Relaxed structures from a DFT study of O on As's site at the As core of the Frank partial of vacancy type in GaAs (F-43m)

They can include metastable forms and reference structures, such as a clean host or a free molecule. Learned potentials proposed many of the starting structures, and made any amorphous part.

The defect in the dipole's cell (As307Ga308O, charge +3), relaxed in r2SCAN:
616
Lattice="21.3215 -21.2769 -1.8854 20.0624 21.2769 1.9412 0 0 16.0337" pbc="T T T"
Ga 26.371 -11.077 0.037
As 26.34 -8.615 0.032
Ga 28.575 -7.629 -0.02
Ga 7.861 -6.704 0.044
As 21.718 -5.314 0.05
As 28.543 -5.217 -0.001
Ga 24.026 -4.561 0.039
As 7.892 -4.238 0.034
Ga 30.557 -3.843 0.031
Ga 10.255 -3.72 -0.046
Ga 3.347 -3.005 0.031
As 24.084 -2.123 0.034
Ga 29.514 -1.683 0.03
Ga 26.349 -1.24 0.019
As 3.483 -0.524 0.045
As 19.133 -18.326 0.096
Ga 21.524 -17.578 0.099
As 21.637 -15.116 0.076
Ga 24.001 -14.355 0.061
Ga 16.978 -14.099 0.079
As 24.041 -11.891 0.051
As 17.035 -11.633 0.071
Ga 19.386 -10.949 0.066
Ga 12.443 -10.435 0.078
As 19.403 -8.496 0.061
As 12.455 -7.979 0.087
Ga 21.73 -7.762 0.054
Ga 14.816 -7.393 0.057
As 33.113 -7.283 0.07
Ga 35.329 -6.153 0.065
As 14.83 -4.946 0.054
Ga 17.179 -4.327 0.059
As 35.303 -3.657 0.061
Ga 37.666 -2.806 0.061
As 17.209 -1.897 0.071
Ga 19.532 -1.166 0.058
Ga 12.618 -0.799 0.087
As 37.725 -0.32 0.051
As 12.656 1.529 0.874
Ga 9.999 6.579 1.575
As 7.536 5.981 1.886
As 13.933 7.714 1.888
Ga 16.24 8.619 1.936
As 25.227 -15.16 2.042
Ga 27.605 -14.339 2.001
As 27.57 -11.808 2.048
Ga 25.194 -7.79 2.047
As 25.173 -5.337 2.043
Ga 27.435 -4.416 2.025
As 4.486 -3.886 2.038
As 27.716 -1.975 2.027
Ga 22.977 -1.257 2.044
As 34.074 -0.265 2.045
Ga 4.787 0.246 2.024
Ga 31.866 1.005 2.03
As 22.951 1.173 2.034
Ga 25.268 1.943 2.024
Ga 18.486 2.113 2.043
As 4.967 2.737 2.001
Ga 7.357 3.465 1.991
As 32.16 3.481 2.021
Ga 34.551 4.038 2.025
As 25.266 4.349 2.016
As 18.45 4.542 2.023
As 11.391 4.673 2.028
Ga 27.622 4.91 2.016
Ga 13.81 5.317 2.033
Ga 20.766 5.302 2.015
As 34.677 6.519 2.014
As 27.713 7.34 2.005
As 20.827 7.737 1.986
Ga 30.101 7.836 2.009
Ga 23.15 8.46 1.995
As 30.135 10.29 2
As 23.188 10.9 1.983
As 16.304 11.062 1.954
Ga 11.811 11.568 1.982
Ga 25.53 11.564 1.989
Ga 18.622 11.875 1.963
As 25.558 14.008 1.979
As 18.641 14.331 1.96
Ga 20.982 15.091 1.968
As 21.041 17.55 1.962
As 22.719 -18.405 2.106
Ga 17.961 -17.475 2.098
As 18.105 -15 2.085
Ga 20.474 -14.274 2.084
As 20.53 -11.811 2.071
As 13.57 -11.352 2.071
Ga 22.874 -11.056 2.061
Ga 15.923 -10.723 2.074
Ga 29.669 -10.44 2.118
As 22.879 -8.596 2.057
As 15.936 -8.267 2.07
As 29.757 -8.017 2.055
As 8.962 -7.615 2.055
Ga 18.285 -7.624 2.067
Ga 11.311 -7.018 2.062
Ga 31.903 -6.658 2.071
As 18.292 -5.179 2.064
As 11.318 -4.53 2.06
Ga 20.612 -4.457 2.056
As 31.882 -4.171 2.055
Ga 13.719 -4.149 2.083
Ga 6.868 -3.262 2.051
Ga 34.069 -2.866 2.058
As 20.662 -2.015 2.053
As 13.677 -1.738 2.101
Ga 16.055 -1.073 2.065
As 7.128 -0.765 2.056
Ga 38.965 0.476 2.056
As 16.203 1.332 2.063
As 9.771 10.144 2.155
As 12.62 1.619 3.416
As 10.511 8.093 3.353
As 17.391 7.813 3.942
Ga 12.91 8.547 3.884
As 12.461 -7.97 4.042
Ga 3.353 -2.989 4.035
Ga 29.516 -1.67 4.03
Ga 19.536 -1.164 4.05
Ga 26.351 -1.233 4.04
As 3.492 -0.504 4.009
Ga 1.169 0.399 3.999
As 30.526 0.515 4.04
Ga 35.37 0.546 4.042
As 26.374 1.147 4.04
Ga 21.827 2.016 4.041
Ga 14.984 2.168 3.973
As 8.515 2.561 4.039
As 35.636 3.068 4.035
Ga 3.795 3.638 3.993
As 28.72 4.114 4.041
As 21.86 4.449 4.027
Ga 31.116 4.472 4.038
As 15.008 4.563 4.013
Ga 24.183 5.176 4.038
Ga 17.319 5.384 4.012
As 31.219 6.924 4.019
Ga 33.591 7.467 4.022
As 24.245 7.604 4.007
Ga 26.596 8.247 3.99
Ga 19.709 8.592 3.975
As 26.643 10.677 3.988
As 13.01 10.938 3.974
As 19.751 11.037 3.972
Ga 29.021 11.204 4.001
Ga 22.081 11.779 3.981
Ga 15.241 11.911 3.976
As 22.118 14.233 3.974
As 15.194 14.359 3.959
Ga 24.471 14.921 3.985
Ga 17.513 15.186 3.965
As 17.526 17.643 3.955
Ga 19.891 18.414 3.963
As 19.978 20.886 3.954
As 19.137 -18.325 4.104
Ga 21.527 -17.575 4.107
As 21.658 -15.114 4.085
Ga 24.034 -14.352 4.074
Ga 16.98 -14.103 4.089
As 24.03 -11.888 4.073
As 17.035 -11.637 4.078
Ga 26.35 -11.068 4.068
As 30.89 -11.08 4.081
Ga 19.386 -10.952 4.077
Ga 12.451 -10.425 4.061
As 26.327 -8.603 4.064
As 19.403 -8.499 4.071
Ga 21.731 -7.765 4.064
Ga 28.533 -7.556 4.095
Ga 14.823 -7.395 4.087
As 33.087 -7.325 4.07
Ga 7.86 -6.706 4.062
Ga 35.306 -6.172 4.072
As 21.72 -5.315 4.06
As 28.51 -5.161 4.073
As 14.838 -4.95 4.099
Ga 24.027 -4.563 4.052
Ga 17.185 -4.324 4.072
As 7.894 -4.238 4.067
Ga 30.55 -3.833 4.069
As 35.294 -3.668 4.06
Ga 37.659 -2.81 4.07
As 24.089 -2.124 4.051
As 17.212 -1.892 4.059
Ga 12.616 -0.753 4.105
As 37.722 -0.322 4.058
Ga 8.239 0.034 4.147
As 19.514 1.272 4.075
Ga 10.85 3.437 4.062
Ga 10.255 -3.715 4.16
As 10.312 -1.286 4.808
Ga 28.592 1.827 4.799
Ga 9.456 7.758 5.598
As 7.458 6.177 5.899
As 14.037 7.702 5.872
Ga 16.297 8.626 5.947
Ga 11.728 11.495 5.946
As 4.457 -3.897 6.042
Ga 4.659 0.314 6.028
Ga 31.926 0.887 6.043
As 22.91 1.161 6.045
Ga 25.197 1.9 6.039
As 4.989 2.806 6.008
As 32.158 3.418 6.031
Ga 7.412 3.59 6.014
Ga 34.538 4.029 6.038
As 25.307 4.33 6.027
As 18.412 4.567 6.037
Ga 27.647 5.048 6.024
Ga 13.916 5.292 6.047
Ga 20.742 5.3 6.025
As 34.678 6.511 6.03
As 27.7 7.442 6.015
As 20.794 7.739 6
Ga 30.105 7.857 6.018
Ga 23.128 8.463 6.005
As 30.143 10.306 6.009
As 23.183 10.901 5.99
As 16.35 11.069 5.971
Ga 25.532 11.544 5.997
Ga 18.651 11.887 5.983
As 25.56 13.996 5.992
As 18.656 14.341 5.97
Ga 20.994 15.1 5.977
As 21.049 17.559 5.967
As 22.718 -18.406 6.115
Ga 17.964 -17.474 6.106
As 25.229 -15.16 6.093
As 18.116 -14.999 6.095
Ga 20.492 -14.277 6.096
Ga 27.595 -14.315 6.067
As 20.527 -11.813 6.085
As 27.566 -11.809 6.082
As 13.56 -11.331 6.079
Ga 22.868 -11.058 6.082
Ga 15.923 -10.737 6.085
Ga 29.755 -10.595 6.127
As 22.87 -8.597 6.074
As 15.941 -8.288 6.082
As 29.798 -8.124 6.093
Ga 25.18 -7.789 6.073
As 8.978 -7.622 6.064
Ga 18.286 -7.63 6.077
Ga 11.362 -7.142 6.072
Ga 31.906 -6.69 6.082
As 25.163 -5.332 6.065
As 18.292 -5.187 6.074
As 11.403 -4.71 6.071
Ga 20.611 -4.465 6.068
Ga 27.402 -4.358 6.071
As 31.892 -4.191 6.071
Ga 13.723 -4.019 6.084
Ga 6.816 -3.246 6.054
Ga 34.086 -2.889 6.068
As 20.639 -2.024 6.062
As 27.723 -1.934 6.059
As 13.808 -1.544 6.101
Ga 22.958 -1.269 6.056
Ga 16.161 -1.015 6.076
As 6.886 -0.72 6.053
As 34.132 -0.297 6.055
Ga 38.974 0.475 6.064
As 15.987 1.401 6.084
Ga 18.343 2.141 6.055
As 11.527 4.68 6.295
As 10.306 -1.27 7.332
Ga 28.592 1.828 7.274
As 10.791 6.911 7.415
Ga 12.824 8.341 7.845
As 12.927 10.782 7.916
As 7.895 -4.231 8.047
Ga 10.255 -3.704 7.975
Ga 3.353 -2.988 8.044
Ga 8.23 0.064 7.96
Ga 1.17 0.399 8.036
As 30.522 0.515 8.042
As 26.375 1.15 8.04
As 19.511 1.275 8.033
Ga 21.824 2.02 8.044
As 8.538 2.587 8.035
As 35.639 3.063 8.042
Ga 3.79 3.64 8.005
As 28.721 4.12 8.011
As 21.856 4.454 8.029
Ga 31.118 4.472 8.02
Ga 24.179 5.179 8.01
As 31.22 6.925 8.02
Ga 33.586 7.482 8.027
As 24.234 7.607 8.013
As 17.356 7.827 8.003
Ga 26.588 8.245 8.035
Ga 19.684 8.592 8.006
As 26.637 10.674 8.015
As 19.762 11.036 7.989
Ga 29.015 11.201 8.013
Ga 15.165 11.841 7.955
Ga 22.087 11.775 7.996
As 22.114 14.228 7.985
As 15.172 14.311 7.955
Ga 24.462 14.913 7.99
Ga 17.495 15.165 7.969
As 17.521 17.631 7.961
Ga 19.892 18.413 7.969
As 20.004 20.89 7.959
As 19.138 -18.326 8.112
Ga 21.53 -17.575 8.118
As 21.668 -15.115 8.108
Ga 24.05 -14.355 8.116
Ga 16.982 -14.102 8.097
As 24.03 -11.891 8.094
As 17.038 -11.636 8.092
Ga 26.351 -11.083 8.091
Ga 19.389 -10.952 8.091
Ga 12.444 -10.433 8.094
As 26.326 -8.613 8.08
As 19.404 -8.499 8.084
As 12.457 -7.976 8.103
Ga 21.731 -7.765 8.083
Ga 28.532 -7.564 8.073
Ga 14.817 -7.391 8.074
As 33.114 -7.4 8.05
Ga 7.862 -6.7 8.06
Ga 35.31 -6.199 8.074
As 21.719 -5.316 8.075
As 28.512 -5.17 8.07
As 14.833 -4.943 8.07
Ga 24.025 -4.561 8.074
Ga 17.182 -4.323 8.075
Ga 30.55 -3.836 8.074
As 35.298 -3.686 8.072
Ga 37.659 -2.817 8.077
As 24.086 -2.123 8.062
As 17.21 -1.891 8.089
Ga 29.516 -1.672 8.057
Ga 19.533 -1.161 8.073
Ga 26.347 -1.23 8.059
Ga 12.594 -0.724 8.09
As 3.495 -0.5 8.053
As 37.722 -0.326 8.069
Ga 35.371 0.542 8.066
As 14.995 4.619 8.109
Ga 17.315 5.396 8.057
Ga 14.955 2.219 8.18
Ga 10.898 3.408 8.328
As 12.608 1.641 8.868
As 9.761 9.81 9.837
Ga 29.813 -10.68 9.92
Ga 11.746 11.386 9.932
As 29.831 -8.197 10.016
Ga 31.918 -6.726 10.037
As 4.487 -3.884 10.049
Ga 4.791 0.26 10.039
Ga 25.265 1.949 10.049
As 4.964 2.757 10.016
Ga 7.355 3.49 10.026
As 32.162 3.478 10.039
Ga 34.552 4.036 10.042
As 25.266 4.354 10.034
As 18.444 4.557 10.049
Ga 27.623 4.91 10.035
Ga 20.76 5.31 10.037
As 7.463 6.04 9.96
As 34.68 6.518 10.03
Ga 9.758 7.059 9.956
As 27.714 7.34 10.021
As 20.791 7.745 10.017
As 13.877 7.763 9.987
Ga 30.101 7.837 10.025
Ga 23.125 8.463 10.017
Ga 16.192 8.628 9.999
As 30.136 10.29 10.017
As 23.184 10.902 10.006
As 16.319 11.07 9.967
Ga 25.528 11.565 10.01
Ga 18.63 11.88 9.981
As 25.56 14.01 9.997
As 18.648 14.336 9.976
Ga 20.988 15.098 9.985
As 21.048 17.558 9.977
As 22.719 -18.411 10.124
Ga 17.962 -17.478 10.113
As 25.285 -15.175 10.124
As 18.107 -15.002 10.102
Ga 27.708 -14.38 10.14
Ga 20.479 -14.278 10.103
As 27.614 -11.864 10.071
As 20.531 -11.814 10.098
As 13.568 -11.353 10.086
Ga 22.876 -11.059 10.101
Ga 15.92 -10.724 10.09
As 22.878 -8.599 10.089
As 15.934 -8.267 10.086
Ga 25.193 -7.795 10.088
As 8.964 -7.613 10.069
Ga 18.282 -7.624 10.084
Ga 11.312 -7.013 10.077
As 25.171 -5.34 10.082
As 18.289 -5.18 10.08
As 11.317 -4.523 10.076
Ga 20.606 -4.456 10.074
Ga 27.431 -4.415 10.098
As 31.9 -4.224 10.06
Ga 13.713 -4.122 10.083
Ga 6.869 -3.251 10.057
Ga 34.072 -2.887 10.066
As 20.658 -2.014 10.068
As 27.707 -1.974 10.081
As 13.664 -1.7 10.09
Ga 22.97 -1.253 10.063
Ga 16.049 -1.053 10.075
As 7.133 -0.75 10.05
As 34.073 -0.277 10.06
Ga 38.966 0.475 10.07
Ga 31.868 1.001 10.051
As 22.95 1.176 10.051
As 16.188 1.355 10.072
Ga 18.476 2.128 10.058
Ga 13.753 5.37 10.09
As 11.281 4.957 10.246
As 12.618 1.618 11.374
Ga 3.346 -3.002 12.046
Ga 29.52 -1.697 12.034
As 3.486 -0.52 12.014
Ga 1.167 0.393 12.015
Ga 14.969 2.191 11.984
As 8.499 2.522 12.043
Ga 10.863 3.319 12.03
Ga 3.795 3.626 12.024
As 21.863 4.451 12.041
As 14.988 4.586 12.04
Ga 17.302 5.39 12.04
As 31.219 6.922 12.034
Ga 33.589 7.466 12.036
As 24.245 7.607 12.017
As 17.328 7.819 12.013
Ga 26.596 8.248 12.004
Ga 19.664 8.591 12.016
As 26.644 10.678 12.005
As 12.999 10.888 11.954
As 19.735 11.035 11.999
Ga 29.023 11.206 12.017
Ga 22.07 11.776 12.004
Ga 15.219 11.888 11.975
As 22.115 14.231 11.993
As 15.189 14.34 11.971
Ga 24.469 14.922 12.001
Ga 17.506 15.177 11.978
As 17.525 17.636 11.969
Ga 19.889 18.412 11.976
As 19.981 20.887 11.966
As 19.136 -18.327 12.12
Ga 21.526 -17.58 12.124
As 21.654 -15.119 12.106
Ga 24.03 -14.366 12.098
Ga 16.972 -14.105 12.101
As 24.064 -11.9 12.097
As 17.029 -11.638 12.095
Ga 26.407 -11.096 12.081
Ga 19.379 -10.952 12.095
Ga 12.45 -10.426 12.075
As 26.362 -8.633 12.083
As 19.397 -8.499 12.088
As 12.459 -7.971 12.056
Ga 21.722 -7.762 12.084
Ga 28.628 -7.705 12.082
Ga 14.818 -7.387 12.096
As 33.104 -7.325 12.062
Ga 7.86 -6.705 12.075
Ga 35.317 -6.172 12.083
As 21.71 -5.314 12.079
As 28.573 -5.273 12.081
As 14.831 -4.939 12.1
Ga 24.014 -4.558 12.074
Ga 17.179 -4.321 12.083
As 7.893 -4.238 12.074
Ga 30.563 -3.861 12.068
As 35.301 -3.671 12.072
Ga 37.663 -2.812 12.085
As 24.075 -2.121 12.07
As 17.206 -1.889 12.064
Ga 19.53 -1.161 12.061
Ga 26.336 -1.233 12.067
Ga 12.609 -0.746 12.108
As 37.724 -0.324 12.074
As 30.527 0.493 12.057
Ga 35.37 0.539 12.056
As 26.371 1.146 12.061
As 19.509 1.273 12.084
Ga 21.823 2.018 12.055
As 35.636 3.063 12.05
As 28.722 4.104 12.056
Ga 31.116 4.469 12.054
Ga 24.184 5.18 12.055
Ga 12.829 8.494 12.067
Ga 10.254 -3.715 12.177
Ga 8.222 0.019 12.155
As 10.47 7.908 12.532
As 10.31 -1.289 12.824
Ga 28.595 1.815 12.812
As 9.803 9.988 13.771
Ga 11.787 11.512 13.935
Ga 27.43 -4.402 14.045
As 27.725 -1.966 14.048
Ga 4.637 0.264 14.047
As 4.958 2.735 14.029
As 32.157 3.414 14.047
As 25.308 4.332 14.042
As 18.422 4.556 14.043
Ga 27.65 5.043 14.038
Ga 20.748 5.296 14.039
As 34.672 6.509 14.044
As 27.704 7.438 14.026
As 20.805 7.734 14.008
Ga 30.107 7.857 14.031
Ga 23.135 8.463 14.016
Ga 16.208 8.59 14.047
As 30.143 10.307 14.025
As 23.181 10.901 14.008
As 16.292 11.04 14
Ga 25.531 11.545 14.014
Ga 18.608 11.866 14.006
As 25.559 13.996 14.007
As 18.637 14.324 13.988
Ga 20.979 15.087 13.994
As 21.04 17.547 13.982
As 22.707 -18.421 14.134
Ga 17.961 -17.476 14.121
As 25.211 -15.2 14.108
As 18.102 -14.999 14.107
Ga 27.594 -14.453 14.085
Ga 20.471 -14.275 14.103
As 27.61 -11.935 14.09
As 20.53 -11.811 14.095
As 13.557 -11.331 14.095
Ga 22.874 -11.055 14.085
Ga 29.898 -10.948 14.073
Ga 15.917 -10.735 14.099
As 22.876 -8.595 14.081
As 29.91 -8.37 14.079
As 15.934 -8.284 14.094
Ga 25.191 -7.79 14.068
As 8.976 -7.622 14.08
Ga 18.279 -7.628 14.092
Ga 11.362 -7.149 14.087
Ga 31.921 -6.729 14.077
As 25.172 -5.335 14.067
As 18.283 -5.186 14.087
As 11.403 -4.72 14.084
Ga 20.601 -4.462 14.082
As 31.903 -4.218 14.072
Ga 13.722 -4.027 14.094
As 4.448 -3.909 14.057
Ga 6.809 -3.269 14.066
Ga 34.089 -2.896 14.078
As 20.629 -2.023 14.076
As 13.809 -1.556 14.102
Ga 22.947 -1.266 14.07
Ga 16.162 -1.026 14.086
As 6.873 -0.757 14.06
As 34.132 -0.302 14.069
Ga 38.975 0.474 14.078
Ga 31.925 0.881 14.057
As 22.907 1.163 14.058
As 15.986 1.388 14.084
Ga 25.194 1.905 14.053
Ga 18.342 2.131 14.066
Ga 7.365 3.464 14.053
Ga 34.536 4.026 14.052
Ga 13.829 5.232 14.07
As 7.596 5.955 14.072
As 13.91 7.654 14.054
As 11.498 4.343 14.18
Ga 10.146 6.412 14.386
As 10.313 -1.294 15.349
Ga 28.594 1.822 15.286
Ga 8.21 -0.015 15.983
As 26.375 1.142 16.045
As 19.512 1.269 16.047
Ga 3.78 3.603 16.022
As 28.721 4.114 16.027
As 21.861 4.448 16.043
Ga 31.117 4.471 16.034
Ga 24.183 5.178 16.026
As 31.217 6.925 16.036
O 10.785 7.303 15.993
Ga 33.584 7.481 16.042
As 24.246 7.605 16.023
As 17.404 7.799 16.011
Ga 26.597 8.243 16.046
Ga 12.545 8.281 15.981
Ga 19.717 8.586 16.015
As 26.639 10.673 16.029
As 12.836 10.756 15.982
As 19.751 11.03 16.003
Ga 29.015 11.202 16.028
Ga 15.11 11.808 15.99
Ga 22.078 11.771 16.011
As 22.107 14.222 16.001
As 15.149 14.293 15.98
Ga 24.455 14.905 16.005
Ga 17.478 15.15 15.987
As 17.513 17.62 15.978
Ga 19.886 18.402 15.984
As 20 20.879 15.974
Ga 1.162 0.386 16.053
As 30.523 0.505 16.055
Ga 35.371 0.542 16.08
Ga 21.825 2.015 16.059
As 8.509 2.469 16.056
As 35.637 3.063 16.057
As 15.006 4.567 16.087
Ga 17.322 5.369 16.058
Ga 14.975 2.173 16.196
Ga 10.904 3.127 16.228
